Simulation summary

Q: What does DFT-PBEsol give for V substituting for Nb in L12 NbRu3 in Pm-3m (1 in 8)?
A: The substitution energy E_sub is 0.26 eV.

Task: estimate the r2SCAN+SOC result for a (010) slab of Mo6Nb2Ti in P-1 (film thickness 13.3 Å).
Answer: density of states N(E) averaged over approximately E_F ± 0.2 eV 0.779 states/eV per atom

Q: What does DFT-r2SCAN give for Ge on the Ga site (Ge_Ga) in GaZn3Sr in I4mm (site fraction 1/5)?
A: The substitution energy E_sub is -0.28 eV.

Task: estimate the vdW-DF result for Ga on the Al site (Ga_Al) in AlIn2Zr in I4/mmm (site fraction 1/9) (remark: doubtful: it includes the strain energy of another functional's geometry).
Answer: substitution energy E_sub -0.07 eV

Task: estimate the DFT-PBEsol result for Al12Ru in Im-3 (remark: without LO-TO splitting).
Answer: ω_max(Γ) 382 cm-1

Task: estimate the DFT-r2SCAN result for a neutral Ge monovacancy (V_Ge) (site 2 of 2) in ordered Sn0.125Ge0.25Si0.625 in Pmm2 (32 atoms per supercell).
Answer: avg. 1NN radial relaxation around the defect (+ outward, − inward) -0.644 Å and maximum displacement of a host atom from its unrelaxed position 2.341 Å

Q: What does DFT (LDA) give for Sb on the Sn site (Sb_Sn) (next to 4 Sn and 2 Te) in Sn3Te in P4/mmm (site fraction 1/24) (remark: doubtful: it includes the strain energy of another functional's geometry)?
A: The substitution energy E_sub is 0.07 eV.

Task: estimate the r2SCAN+D3(BJ) result for Ge on the Sb site (Ge_Sb) in Cu2CaSb2O4Se2 in C2/m (site fraction 1/8).
Answer: substitution energy E_sub 0.64 eV

Q: What does optPBE-vdW give for a neutral Ga antisite on the Y site (Ga_Y) in Ga2Zn6Y in P4/mmm (36-atom cell, μ_i = μ_i(pure element)) (remark: doubtful: it includes the strain energy of another functional's geometry)?
A: The defect formation energy is 2.86 eV.

Task: estimate the DFT-HSE06 result for a neutral Sc interstitial in ScMnAsO in P4/nmm (32-atom cell).
Answer: density of states N(E) averaged over approximately E_F ± 0.4 eV 0.215 states/eV per atom, spin polarisation in the vicinity of the Fermi level -23.95 % and maximum site-projected spin moment 4.101 μ_B

Task: estimate the DFT-HSE06 result for Si substituting for O in LiNbO2 in P63/mmc (1 in 16).
Answer: theoretical largest gap near E_F 1.506 eV and theoretical energy separation between the highest filled and lowest empty states 0.475 eV

Q: What does PET-MAD-S 1.6 (machine-learned potential) give for Cs6Sn2Bi5Sb in P1?
A: The bulk elastic modulus is 14 GPa.

Task: estimate the DFT-PBEsol result for HfRuSi in Pnma.
Answer: density of states N(E) averaged over approximately E_F ± 0.4 eV 0.469 states/eV per atom

Task: estimate the GAM result for a (010) thin film of NbTa2P (roughly 14 angstroms thick, using the ordered phase's crystallographic axes).
Answer: work function 4.28 eV

Task: estimate the SCAN+rVV10 result for Pd4Sr2As3 in I-4m2 (remark: doubtful: it includes the strain energy of another functional's geometry).
Answer: E_f -0.90 eV per atom

Q: What does DFT-HSE06 give for Mn substituting for Fe in FePd5Au2 in I4/mmm (1 in 4)?
A: The density of states N(E) averaged over approximately E_F ± 0.4 eV is 0.441 states/eV per atom and the maximum site-projected spin moment is 4.590 μ_B.